Formula & Symmetry & System & Method & Vacuum work function [eV] \\
\hline
Co$_2$GeSi & P2$_1$ & (0 0 1)-oriented surface, film thickness 9.0 Å & PBEsol & 4.59 \\
FeCo$_3$ & C2/c & (0 0 1)-oriented surface, film thickness 4.0 Å & AM05 & 4.83 \\
LaB$_5$P & P4mm & (1 1 0)-oriented surface, film thickness 5.9 Å & PBE & 4.09 \\
YTiSi & P4/nmm & (100) surface, 6.1 Å film & BLYP & 2.64 \\